DFT results

With DFT-PBEsol, we obtain for cupric sulfide [P4$_{2}$/mmc] (uniaxially strained by -0.8% along [100]) a cell length c of 5.950 angstrom, a crystal density of 4.581 g/cm³, a mean nearest-neighbour distance of 2.262 angstrom, a d$_{min}$(S–first shell) of 2.260 angstrom and a longest S–X distance (X = first-shell neighbor) of 2.268 angstrom. When unstrained CuS (covellite, P63/mmc) is measured, the density is 4.8 g/cm³. Calculations on SnCuO$_{2}$ [P4mm] (uniaxially strained by -2% along [100]) with PBE+D3(BJ) yield a cell length c of 4.084 angstrom, a crystal density of 5.920 g/cm³, a mean nearest-neighbour distance of 2.020 angstrom, a d$_{min}$(O–first shell) of 1.929 angstrom, a longest O–X distance (X = first-shell neighbor) of 1.974 angstrom and an avg. transverse strain ε$_{T}$ of 0.920 %. Calculations on aluminium thiophosphate [P$\bar{4}$2c] ((001)-plane biaxial strain: +1.6%) with PBE+D3(BJ) (remark: doubtful) yield a cell length c of 8.471 angstrom. With DFT-PBE, we obtain for CuAg$_{6}$Co$_{5}$ [P3m1] ((10$\bar{1}$0)-plane biaxial strain: -2.4%) a cell length c of 26.24 angstrom, a crystal density of 9.784 g/cm³, a mean nearest-neighbour distance of 2.576 angstrom, a d$_{min}$(Cu–first shell) of 2.678 angstrom, a longest Cu–X distance (X = first-shell neighbor) of 2.772 angstrom and a lattice strain perpendicular to the (10$\bar{1}$0) planes of 2.138 %. Calculations on Ga3AlAs3Sb [P3m1] (-1.2% biaxial strain in the (10-10) plane) with DFT-PBEsol yield a cell length c of 13.31 angstrom, a crystal density of 5.056 g/cm³, a mean nearest-neighbour distance of 2.465 angstrom, a d$_{min}$(Ga–first shell) of 2.447 angstrom, a longest Ga–X distance (X = first-shell neighbor) of 2.620 angstrom and a lattice strain perpendicular to the (10$\bar{1}$0) planes of 0.886 %. Calculations on Ga$_{2}$LiNaTe$_{4}$ [P$\bar{4}$2$_{1}$m] with DFT-PBEsol (remark: doubtful) yield a cell length c of 11.05 angstrom. With DFT-PBE, we obtain for Al$_{2}$YLaO$_{6}$ [I$\bar{4}$2m] (uniaxially strained by -0.8% along [100]) a cell length c of 7.621 angstrom, a crystal density of 5.864 g/cm³, a mean nearest-neighbour distance of 2.010 angstrom, a d$_{min}$(Y–first shell) of 2.349 angstrom, a longest Y–X distance (X = first-shell neighbor) of 2.349 angstrom and an avg. transverse strain ε$_{T}$ of 0.180 %. With PBE+D3(BJ), we obtain for WMoS4 [P-6m2] (-1.2% uniaxial strain along [11-20]) a cell length c of 12.12 angstrom, a crystal density of 6.564 g/cm³, a mean nearest-neighbour distance of 2.397 angstrom, a d$_{min}$(S–first shell) of 2.393 angstrom, a longest S–X distance (X = first-shell neighbor) of 2.410 angstrom and an avg. transverse strain ε$_{T}$ of 0.205 %. With DFT-PBEsol, we obtain for Sn$_{2}$SSe [R$\bar{3}$m] ((11$\bar{2}$0)-plane biaxial strain: -1%) a cell length c of 20.04 angstrom, a crystal density of 5.856 g/cm³, a mean nearest-neighbour distance of 2.873 angstrom, a d$_{min}$(S–first shell) of 2.851 angstrom, a longest S–X distance (X = first-shell neighbor) of 2.882 angstrom and a lattice strain perpendicular to the (11$\bar{2}$0) planes of 0.860 %. Calculations on FeAuK$_{2}$H$_{6}$ [P4/mmm] with DFT-PBE (remark: doubtful) yield a cell length c of 9.415 angstrom and an Au-site bond length averaged over the 4 nearest neighbours of 1.825 angstrom. Calculations on GeSi$_{3}$ [P3m1] ((10$\bar{1}$0)-plane biaxial strain: +1%) with DFT (LDA) yield a cell length c of 6.413 angstrom, a crystal density of 3.161 g/cm³, a mean nearest-neighbour distance of 2.362 angstrom, a d$_{min}$(Ge–first shell) of 2.371 angstrom, a longest Ge–X distance (X = first-shell neighbor) of 2.414 angstrom and a lattice strain perpendicular to the (10$\bar{1}$0) planes of -0.443 %. With DFT (r2SCAN), we obtain for VTiHfN$_{3}$ [P3m1] ((10$\bar{1}$0)-plane biaxial strain: +0.8%) a cell length c of 7.394 angstrom, a crystal density of 8.785 g/cm³, a mean nearest-neighbour distance of 2.134 angstrom, a d$_{min}$(V–first shell) of 2.101 angstrom, a longest V–X distance (X = first-shell neighbor) of 2.153 angstrom and a lattice strain perpendicular to the (10$\bar{1}$0) planes of -0.557 %. Calculations on LiSbSe$_{2}$ [I4$_{1}$/amd] ((100)-plane biaxial strain: +1.5%) with DFT (r2SCAN) yield a cell length c of 11.64 angstrom, a crystal density of 5.057 g/cm³, a mean nearest-neighbour distance of 2.818 angstrom, a d$_{min}$(Se–first shell) of 2.817 angstrom and a lattice strain perpendicular to the (100) planes of -0.400 %. With DFT-PBE, we obtain for NbZrHfN$_{3}$ [P$\bar{3}$m1] (uniaxially strained by +2% along [11$\bar{2}$0]) a cell length c of 15.51 angstrom, a crystal density of 9.665 g/cm³, a mean nearest-neighbour distance of 2.236 angstrom, a d$_{min}$(Zr–first shell) of 2.273 angstrom, a longest Zr–X distance (X = first-shell neighbor) of 2.317 angstrom and an avg. transverse strain ε$_{T}$ of -0.637 %. With DFT-PBEsol, we obtain for SnZrSr$_{2}$O$_{6}$ [I4/m] ((100)-plane biaxial strain: -0.8%) a cell length c of 8.192 angstrom, a crystal density of 5.972 g/cm³, a mean nearest-neighbour distance of 2.159 angstrom, a d$_{min}$(Sn–first shell) of 2.040 angstrom, a longest Sn–X distance (X = first-shell neighbor) of 2.062 angstrom and a lattice strain perpendicular to the (100) planes of 0.642 %. Calculations on HfCaO$_{2}$F$_{2}$ [R3m] (uniaxially strained by -0.8% along [11$\bar{2}$0]) with DFT (LDA) yield a cell length c of 18.09 angstrom, a crystal density of 6.895 g/cm³, a mean nearest-neighbour distance of 2.120 angstrom, a d$_{min}$(O–first shell) of 1.950 angstrom, a longest O–X distance (X = first-shell neighbor) of 2.659 angstrom and an avg. transverse strain ε$_{T}$ of 0.276 %.